We ran hybrid DFT (HSE06) on CsTaF6 (caesium hexafluorotantalate) in Fm-3m, cubic and found that its bulk modulus is 11 GPa.
When InScAu2Si2 in P-6m2 is calculated with hybrid DFT (HSE06), the density of states within about 0.2 eV of the Fermi level is 0.231 states/eV per atom, the shear modulus (Hill average) is 52.70 GPa, the Young's modulus (Hill average) is 135.4 GPa, the elastic constant C11 is 208.4 GPa, the elastic constant C12 is 96.13 GPa and the elastic constant C13 is 50.36 GPa.
When NbAuIn2 in P4/mmm is calculated with r2SCAN+SOC, the energy of formation is -0.15 eV/atom.
When tungsten manganese oxide (WMnO4) in Cmmm, orthorhombic is calculated with DFT (PBEsol), the density is 7.864 g/cm³, the mean distance to the nearest neighbour is 1.942 Å, the lattice constant a is 6.487 Å, the lattice constant b is 6.739 Å, the lattice constant c is 2.925 Å and the mean distance from the Mn site to its 6 nearest neighbours is 2.001 Å. Experimentally, WMnO4 (huebnerite (wolframite type), P2/c) has a density of 7.228 g/cm³ (298 K, X-ray density, X-ray diffraction).
We ran hybrid DFT (HSE06) on Si4Ge3Sn in Cm, monoclinic (remark: doubtful) and found that its calculated smallest direct gap is 0.833 eV.
When zinc mercury selenide (Zn3HgSe4) in Amm2, orthorhombic is calculated with DFT (r2SCAN), the volume is 25.6 Å³/atom.
We ran HISS on the Sr-Ir-Ni compound SrIrNi in Imma, orthorhombic and found that its calculated band gap is 0.00 eV.
When Pb2SSe in R-3m, rhombohedral is calculated with DFT-LDA, the volume is 26.1 Å³/atom.
We ran DFT (PBEsol) on sodium calcium aluminum sulfide (NaCa2AlS4) in I-42m, tetragonal and found that its lowest optical phonon at the zone centre (negative if imaginary) is 82.99 cm⁻¹, its mean electronic relative permittivity is 4.213, its long-wavelength refractive index (mean over directions) is 2.053 and its birefringence (extraordinary less ordinary index) is -0.039.
We ran DFT (PBEsol) on Ga7NP3Sb3 in R3m, rhombohedral and found that its volume is 22.2 Å³/atom.
When HgZn3Se2Te2 in R3m, rhombohedral (uniaxial strain ε = +1% along [1-100]) is calculated with MACE-MPA-0 (machine-learned potential), the lowest optical phonon at the zone centre (negative if imaginary) is 25.08 cm⁻¹.
When Al4P3As in P-4m2, tetragonal (+2% equibiaxial strain in (001), other strain components zero) is calculated with MACE-MPA-0 (machine-learned potential), the energy relative to the unstrained cell is 10.60 meV/atom and the mean in-plane stress, positive in tension is 3.848 GPa.
We ran AM05 on the Hf-Zr compound HfZr2 in P6/mmm, hexagonal (-1.5% equibiaxial strain in (0001), other strain components zero) and found that its calculated band gap is 0.00 eV. Measurements on unstrained HfZr2 (phase not stated) find a band gap of 0 eV (a metal, no gap).
When Y6P3TeS2 in C2/m (+3.38% shear strain between [100] and [010]) is calculated with DFT (r2SCAN), the mean distance to the nearest neighbour is 2.767 Å, the shortest distance from P to its first shell of neighbours is 2.706 Å and the longest distance from P to its first shell of neighbours is 2.854 Å.
We ran DFT (r2SCAN) on rubidium sodium magnesium arsenide (RbNaMg2As2) in P4mm, tetragonal and found that its mean electron mass is 0.17 m_e.
We ran rSCAN on the Nb-Ti-Mo compound NbTi2Mo in Fm-3m, cubic and found that its density of states within about 0.2 eV of the Fermi level is 1.803 states/eV per atom and its mean Fermi velocity is 4.018 10⁵ m/s.
We ran hybrid DFT (HSE06) on chalcopyrite zinc silicon nitride (-1% (110) biaxial strain) and found that its calculated band gap is 4.55 eV.
When Y2Se3 (diyttrium triselenide) in C2/m, monoclinic is calculated with SCAN0, the calculated band gap is 3.05 eV.
When BS (boron monosulfide) in Fmm2, orthorhombic is calculated with r2SCAN+rVV10, the energy of formation is -0.53 eV/atom.
When the Y-Ir-Zn-Al compound Y3IrZn2Al3 in P-62m, hexagonal is calculated with DFT (PBEsol) (remark: without LO-TO splitting), the top optical phonon is 315 cm-1.
We ran r2SCANh on RbCd4P2As in R-3m, rhombohedral and found that its calculated band gap is 0.72 eV.
When In6ZnGeN8 in P-42m, tetragonal is calculated with PET-OMAD-S (machine-learned potential) (remark: without LO-TO splitting), the top optical phonon is 649 cm-1.
When PbSn2ZnSeS3 in Cm, monoclinic is calculated with hybrid DFT (HSE06), the mean electron mass is 0.29 m_e.
When HfSnPtSeS5 in P1, triclinic is calculated with hybrid DFT (HSE06) (remark: doubtful: it includes the strain energy of another functional's geometry), the energy of mixing from HfSnPtS6 and HfSnPtSe6 in the P312 structure is -1.157 meV/atom.
We ran DFT (PBEsol) on the Ag-Zr-Zn compound AgZrZn2 in P4/mmm, tetragonal and found that its energy of formation is -0.19 eV/atom.
When CrGa2 in P6/mmm is calculated with hybrid DFT (HSE06), the volume is 16.6 Å³/atom.
We ran HSE06+D3(BJ) on CuAgS2C2O6F6 in R3, rhombohedral and found that its highest zone-centre vibration of the computed cell is 1238 cm⁻¹.
We ran DFT (r2SCAN) on Si3CGe2 in I-4m2, tetragonal (uniaxial strain ε = -1.2% along [110]) and found that its density of states within about 0.2 eV of the Fermi level is 0.042 states/eV per atom, its energy relative to the unstrained cell is 1.174 meV/atom and its uniaxial stress, positive in tension is -1.810 GPa.
When the Ca-Cu compound CaCu2 in Imma, orthorhombic is calculated with OFR2 (remark: doubtful: it includes the strain energy of another functional's geometry), the energy of formation is -0.09 eV/atom.
When NbO in R-3m is calculated with rev-vdW-DF2, the lowest optical phonon at the zone centre (negative if imaginary) is 250.3 cm⁻¹.
When zirconium telluride (Zr3Te) in Pm-3m, cubic is calculated with DFT (r2SCAN), the volume is 21.9 Å³/atom.
We ran PET-MAD-S 1.6+D3(BJ) (machine-learned potential) on tungsten aluminum oxide (WAlO4) in C2/m, monoclinic (under +1.5% shear between [100] and [010]) (remark: without LO-TO splitting) and found that its top optical phonon is 898 cm-1.